DFT results

F3 Ta1 (#221) by r2SCAN+rVV10 => a-axis plasma frequency 2.91 eV, ω_p,b 2.91 eV, c-axis plasma frequency 2.91 eV, largest plasma energy ħω_p along any direction 2.91 eV
As6 Bi3 Sn1 (#160) by r2SCAN+rVV10 => a-axis plasma frequency 2.85 eV, ω_p,b 2.85 eV, c-axis plasma frequency 2.55 eV, largest plasma energy ħω_p along any direction 2.85 eV
P2 Pd2 Rb1 (#15) by DFT-r2SCAN => a-axis plasma frequency 3.56 eV, ω_p,b 4.60 eV, c-axis plasma frequency 0.45 eV, intermediate-to-minimum plasma frequency ratio 11.9
I1 Po5 Te4 (#12) by r2SCAN+rVV10 => a-axis plasma frequency 5.55 eV, ω_p,b 1.48 eV, c-axis plasma frequency 5.50 eV, largest plasma energy ħω_p along any direction 7.62 eV
Cd3 In1 (#63) by r2SCAN+rVV10 => a-axis plasma frequency 5.77 eV, ω_p,b 8.10 eV, c-axis plasma frequency 8.25 eV, largest plasma energy ħω_p along any direction 8.25 eV
O6 Sn2 Sr1 Tl1 (#225) by r2SCAN+rVV10 => a-axis plasma frequency 2.54 eV, ω_p,b 2.54 eV, c-axis plasma frequency 2.54 eV, largest plasma energy ħω_p along any direction 2.54 eV
monoclinic NbTe₂ by r2SCAN+rVV10 => a-axis plasma frequency 1.19 eV, ω_p,b 3.02 eV, c-axis plasma frequency 1.51 eV, largest plasma energy ħω_p along any direction 3.02 eV
Si1 Ti1 Y1 (#129) by r2SCAN+rVV10 => a-axis plasma frequency 3.25 eV, ω_p,b 3.25 eV, c-axis plasma frequency 1.83 eV, largest plasma energy ħω_p along any direction 3.25 eV
Se3 Sn2 (#164) by r2SCAN+rVV10 => a-axis plasma frequency 2.99 eV, ω_p,b 2.99 eV, c-axis plasma frequency 2.55 eV, largest plasma energy ħω_p along any direction 2.99 eV
Zr2Te3 (R-3) by r2SCAN+rVV10 => a-axis plasma frequency 3.01 eV, ω_p,b 3.01 eV, c-axis plasma frequency 0.82 eV, largest plasma energy ħω_p along any direction 3.01 eV
CsRb2BaBi4O12 (P4/mmm) by r2SCAN+rVV10 => a-axis plasma frequency 2.92 eV, ω_p,b 2.92 eV, c-axis plasma frequency 2.73 eV, largest plasma energy ħω_p along any direction 2.92 eV
Ac1 O6 Ta2 (#123) by r2SCAN+rVV10 => a-axis plasma frequency 3.28 eV, ω_p,b 3.28 eV, c-axis plasma frequency 2.75 eV, largest plasma energy ħω_p along any direction 3.28 eV
Sb1 Se1 Sn2 (#166) by r2SCAN+rVV10 => a-axis plasma frequency 6.39 eV, ω_p,b 6.39 eV, c-axis plasma frequency 6.10 eV, largest plasma energy ħω_p along any direction 6.39 eV
TaOF2 (P4/mmm) by r2SCAN+rVV10 => a-axis plasma frequency 2.33 eV, ω_p,b 2.33 eV, c-axis plasma frequency 4.36 eV, largest plasma energy ħω_p along any direction 4.36 eV
PdTe4 (Pmna) by r2SCAN+rVV10 => a-axis plasma frequency 3.14 eV, ω_p,b 2.36 eV, c-axis plasma frequency 3.40 eV, largest plasma energy ħω_p along any direction 3.40 eV
Ta3 Te4 (#176) by r2SCAN+rVV10 => a-axis plasma frequency 0.63 eV, ω_p,b 0.63 eV, c-axis plasma frequency 3.22 eV, max. plasma freq. 3.22 eV, plasma frequency anisotropy ω_p,max/ω_p,mid 5.1